Q: What does DD-PBE0 on HSE06 geometries give for an Al-site vacancy neighboring S substituting for N in 2H-aluminum nitride (charge -1, spin 1/2, about C1 symmetry, nucleus: Al with 4 N at 1.87 to 1.90 Å, 1.87 Å from the atom with the most spin)?
A: The quadrupole coupling eQVzz/h of ²⁷Al is 3.93 MHz and the net spin on the atom (in its Voronoi cell) is 0.001 electrons.